1. O_i near the a-HfO2/a-In3GaZn2O8 interface, 1.8 Å into the amorphous In3GaZn2O8 from interface 1, bonded to 1 Hf + 1 O at charge +2, bonded to 1 Hf + 2 Zn at charge -2: HSE06 (remark: one site in one model; a metastable level; the glass itself may hold the carrier; its depth differs with its charge; this method missed its lab check; includes rebonding) vertical level above valence band of amorphous In3GaZn2O8 (charge +2 to +1) 2.32 eV, relaxation energy after the vertical transition (charge +2 to +1) 1.77 eV, mass-weighted displacement ΔQ between the charge states (+2/+1) 7.7 amu^½ Å
2. H_i near the a-Al2O3/a-In3GaZn2O8 interface, 0.5 Å into the amorphous Al2O3 from interface 2, bonded to 1 O at charge +1, bonded to 1 In + 1 Zn at charge -1: HSE06 (remark: one site in one model; one charge is only metastable; its depth differs with its charge; this method missed its lab check; includes rebonding) vertical level above valence band of amorphous In3GaZn2O8 (charge 0 to +1) 0.14 eV, relaxation energy after the vertical transition (charge 0 to +1) 5.74 eV, mass-weighted displacement ΔQ between the charge states (+1/0) 14.6 amu^½ Å